{"formula": "Y2AgIn2", "sg": "P4/mbm", "xc": "r²SCAN", "nearest neighbours (Ag–In) [Å]": 2.84, "nearest neighbours (Y–In) [Å]": 3.10}